DFT results

Sr6Ga3O (No. 36) | r²SCAN | energy of formation -0.79 eV/atom
LiTlNd2Mo4O16 (No. 15) | r2SCAN shifted to the HSE06 gap | refractive index at 589 nm (at 30° from c) 2.17 | refractive index at 589 nm (along b) 2.19 | refractive index at 589 nm (at 33° from a) 2.21
Ag2Co2GeO6 (No. 12) | r2SCAN+U | volume 11.2 Å³/atom
La2Cu2SnGe (P-6m2) | r²SCAN | mean Bader charge (La) 1.55 e | mean Bader charge (Cu) -0.44 e | mean Bader charge (Sn) -0.99 e | mean Bader charge (Ge) -1.21 e
MgCrAu6 (No. 123) | r²SCAN | states at Fermi level with spin-orbit coupling 0.36 per eV per atom
Sc4SiS2 (No. 63) | r²SCAN | interband ε2 (0.5 eV) 51 | interband ε2 (0.75 eV) 36 | interband ε2 (1 eV) 23 | interband ε2 (1.25 eV) 15 | interband ε2 (1.5 eV) 12 | interband ε2 (2 eV) 11
Nd2Cu2O5 (No. 55) | r2SCAN+U | nearest neighbours (Cu–O) 1.90 Å | nearest neighbours (Nd–O) 2.46 Å
CuInZrTe3 (Pnma) | r2SCAN+rVV10 | mean Bader basin volume (Cu) 15.0 Å³ | mean Bader basin volume (In) 27.0 Å³ | mean Bader basin volume (Zr) 15.1 Å³ | mean Bader basin volume (Te) 36.9 Å³